DFT results

* thermal-mode ALD Ru on Ru(0001) (precursor: RuOF<sub>4</sub>, co-reactant: CO), doses: 10 Pa for 2 s then 100 Pa for 10 s, with 5 s purges: a mean-field microkinetic model on RPBE//rev-vdW-DF2 (worse than guessing on published processes) (remark: this model missed its lab check; no growth of Ru; that may be false, as this functional puts deposition too far uphill) net number of Ru atoms deposited per unit area per cycle at 100 °C 0.00 atoms/nm², net number of Ru atoms deposited per unit area per cycle at 200 °C 0.00 atoms/nm², net number of Ru atoms deposited per unit area per cycle at 300 °C -0.081 atoms/nm²